Calculated properties

r2SCAN+rVV10 gives hexagonal Zr₃Co₂PdAl₃(10-10) (space group P-62m, #189) (6.0 Å thick film) a surface energy of 2.5 J/m². DFT-r2SCAN gives the (100) surface of Y2ScAu2 (space group P4/mbm) (11.9 Å film) a surface energy of 1.4 J/m². SevenNet-0 (machine-learned potential) predicts that orthorhombic Rb₂MgHF₃(1 0 0) (space group Immm, #71) (10.1 Å thick film) has a surface energy of 0.3 J/m². PET-OMAD-S (machine-learned potential) predicts that tetragonal LiTlSe₂(1 1 0) (space group I-42d, #122) (4.2 Å thick film) has a surface energy of 0.3 J/m². DFT-r2SCAN gives the (100) surface of YMn2PN (space group Cmcm) (5.4 Å film) a surface energy of 1.8 J/m². DFT-PBEsol gives the (110) surface of half-Heusler NiMnSb (space group F-43m) (8.2 Å film) a surface energy of 1.4 J/m². DFT-r2SCAN predicts that orthorhombic Cs₂Ni₃Te₄(1 1 0) (space group Fmmm, #69) (8.5 Å thick film) has a surface energy of 0.6 J/m². HSE03+SOC gives tetragonal BaPdZnSb₂(1 1 0) (space group P4/nmm, #129) (9.5 Å thick film) (remark: doubtful: it includes the strain energy of another functional's geometry) a surface energy of 0.6 J/m². DFT-PBEsol predicts that the (1 0 0) facet of orthorhombic NiS₂ (nickel disulphide) (space group Pnnm, #58) (13.6 Å thick film) has a surface energy of 0.7 J/m². DFT (LDA) predicts that C40 titanium disilicide(0001) (space group P6₂22, #180) (8.7 Å thick film) has a surface energy of 2.1 J/m². DFT-PBEsol gives tetragonal GdCuGa₃(1 0 0) (space group I4mm, #107) (6.1 Å thick film) a surface energy of 1.3 J/m². HSE12 gives tetragonal HfPd₄Zn₅(1 0 1) (space group P4/mmm, #123) (12.1 Å thick film) (remark: doubtful: it includes the strain energy of another functional's geometry) a surface energy of 1.6 J/m².